Calculated properties

Q: What does ωB97M-V//ωB97X-D3(BJ) give for the gas-phase dissociation MeCN → CH2CN + H (parent molecule: acetonitrile) (remark: not checked against measurements)?
A: The dissociation energy at 0 K is 4.07 eV.

Q: What does CCSD(T)//ωB97X-D3(BJ) give for the gas-phase dissociation SeMeBr → SeBr + CH3 (remark: not checked against measurements)?
A: The dissociation energy at 0 K is 2.54 eV.

Task: estimate the CCSD(T)//ωB97X-D3(BJ) result for the gas-phase dissociation BS → B + S (remark: not checked against measurements).
Answer: dissociation energy at 0 K 5.64 eV

Task: estimate the PBE0-D3(BJ)//ωB97X-D3(BJ) result for the gas-phase dissociation ZnEtCl → ZnCl + C2H5 (remark: not checked against measurements).
Answer: dissociation energy at 0 K 2.82 eV

Task: estimate the B2GP-PLYP-D3(BJ)//ωB97X-D3(BJ) result for the gas-phase dissociation MoO2Cl(OiPr) → MoO2Cl + OiPr (remark: not checked against measurements).
Answer: dissociation energy at 0 K 4.53 eV

Task: estimate the ωB97M-V//ωB97X-D3(BJ) result for the gas-phase dissociation GeOCl → GeCl + O (remark: not checked against measurements).
Answer: dissociation energy at 0 K 3.94 eV

Q: What does PBE0-D3(BJ)//ωB97X-D3(BJ) give for the gas-phase dissociation As(OEt)2 → As(OEt) + OEt (remark: not checked against measurements; a structure keeps a stray imaginary mode)?
A: The dissociation energy at 0 K is 2.85 eV.

Task: estimate the r2SCAN-D4//ωB97X-D3(BJ) result for the SbOBr + O channel of gas-phase SbO2Br dissociation (remark: not checked against measurements).
Answer: dissociation energy at 0 K 2.39 eV

Q: What does CCSD(T)//ωB97X-D3(BJ) give for the gas-phase dissociation HfF3(NH3) → HfF3 + NH3 (remark: not checked against measurements)?
A: The dissociation energy at 0 K is 0.89 eV.

Task: estimate the ωB97M-V//ωB97X-D3(BJ) result for the gas-phase dissociation tBuCHO → CH3C(CH2)(CH3)CHO + H (parent molecule: 2,2-dimethylpropanal) (remark: not checked against measurements).
Answer: dissociation energy at 0 K 4.31 eV

Task: estimate the ωB97M-V//ωB97X-D3(BJ) result for the gas-phase dissociation HfMeF → HfMe + F (remark: not checked against measurements; the spin-orbit correction may lower a closed shell slightly too much).
Answer: dissociation energy at 0 K 6.81 eV

Task: estimate the B2GP-PLYP-D3(BJ)//ωB97X-D3(BJ) result for the WHCl + Cl channel of gas-phase WHCl2 dissociation (remark: not checked against measurements).
Answer: dissociation energy at 0 K 4.57 eV

Q: What does PBE0-D3(BJ)//ωB97X-D3(BJ) give for the gas-phase dissociation P2 → P + P (parent molecule: diphosphorus) (remark: not checked against measurements)?
A: The dissociation energy at 0 K is 4.80 eV.

Task: estimate the B2GP-PLYP-D3(BJ)//ωB97X-D3(BJ) result for the CF3CFCl + F channel of gas-phase C2F5Cl dissociation (parent molecule: chloropentafluoroethane) (remark: not checked against measurements).
Answer: dissociation energy at 0 K 4.85 eV

Q: What does CCSD(T)//ωB97X-D3(BJ) give for the gas-phase dissociation SeH(OiPr) → SeH + OiPr (remark: not checked against measurements)?
A: The dissociation energy at 0 K is 2.27 eV.

Q: What does ωB97M-V//ωB97X-D3(BJ) give for the gas-phase dissociation 4-MeOC6H4NH2 → C7H8NO (SMILES COc1ccc([NH])cc1) + H (parent molecule: 4-methoxyaniline) (remark: not checked against measurements)?
A: The dissociation energy at 0 K is 3.73 eV.

Task: estimate the ωB97M-V//ωB97X-D3(BJ) result for the Zr(OH)3 + F channel of gas-phase ZrF(OH)3 dissociation (remark: not checked against measurements).
Answer: dissociation energy at 0 K 6.69 eV

Q: What does ωB97M-V//ωB97X-D3(BJ) give for the gas-phase dissociation TeEt2 → TeEt + C2H5 (remark: not checked against measurements)?
A: The dissociation energy at 0 K is 2.11 eV.

Task: estimate the B2GP-PLYP-D3(BJ)//ωB97X-D3(BJ) result for the gas-phase dissociation BMe(PH3) → B(PH3) + CH3 (remark: not checked against measurements; a ground state's spin is unsure).
Answer: dissociation energy at 0 K 3.68 eV

Task: estimate the ωB97M-V//ωB97X-D3(BJ) result for the gas-phase dissociation NbEtCl4 → NbCl4 + C2H5 (remark: not checked against measurements).
Answer: dissociation energy at 0 K 1.47 eV

Task: estimate the ωB97M-V//ωB97X-D3(BJ) result for the gas-phase dissociation CHCl=CHCl → CHClCH + Cl (parent molecule: (Z)-1,2-dichloroethylene) (remark: not checked against measurements).
Answer: dissociation energy at 0 K 4.06 eV

Q: What does CCSD(T)//ωB97X-D3(BJ) give for the gas-phase dissociation MoH2Cl3 → MoH2Cl2 + Cl (remark: not checked against measurements)?
A: The dissociation energy at 0 K is 3.30 eV.

Task: estimate the ωB97M-V//ωB97X-D3(BJ) result for the reaction Ru(CO)(N2)(g) → Ru(CO)(g) + N2(g) (remark: not checked against measurements).
Answer: dissociation energy at 0 K 0.76 eV

Q: What does r2SCAN-D4//ωB97X-D3(BJ) give for the gas-phase dissociation VO(OMe)3 → V(OMe)3 + O (remark: not checked against measurements)?
A: The dissociation energy at 0 K is 6.81 eV.

Q: What does B2GP-PLYP-D3(BJ)//ωB97X-D3(BJ) give for the MoCl2Br + Cl channel of gas-phase MoCl3Br dissociation (remark: not checked against measurements)?
A: The dissociation energy at 0 K is 3.52 eV.

Q: What does PBE0-D3(BJ)//ωB97X-D3(BJ) give for the gas-phase dissociation SiF4(py) → SiF3(py) + F (py: pyridine) (remark: not checked against measurements)?
A: The dissociation energy at 0 K is 5.45 eV.

Q: What does B2GP-PLYP-D3(BJ)//ωB97X-D3(BJ) give for gas-phase BaBr homolysis to Ba and Br (remark: not checked against measurements)?
A: The dissociation energy at 0 K is 4.16 eV.

Task: estimate the PBE0-D3(BJ)//ωB97X-D3(BJ) result for the SbClBr + Cl channel of gas-phase SbCl2Br dissociation (remark: not checked against measurements).
Answer: dissociation energy at 0 K 3.32 eV

Q: What does PBE0-D3(BJ)//ωB97X-D3(BJ) give for the GaFBr + F channel of gas-phase GaF2Br dissociation (remark: not checked against measurements)?
A: The dissociation energy at 0 K is 4.94 eV.

Task: estimate the PBE0-D3(BJ)//ωB97X-D3(BJ) result for the gas-phase dissociation Ge(dmamp) → Ge + dmamp (dmamp: 1-dimethylamino-2-methyl-2-propoxo) (remark: not checked against measurements; an atom's spin-orbit lowering may be too small).
Answer: dissociation energy at 0 K 4.14 eV

Task: estimate the ωB97M-V//ωB97X-D3(BJ) result for the gas-phase dissociation InH2(SiMe3) → InH2 + SiMe3 (remark: not checked against measurements).
Answer: dissociation energy at 0 K 2.73 eV

Task: estimate the PBE0-D3(BJ)//ωB97X-D3(BJ) result for the reaction GeCl3(OAc)(g) → GeCl3(g) + OAc(g) (remark: not checked against measurements).
Answer: dissociation energy at 0 K 3.50 eV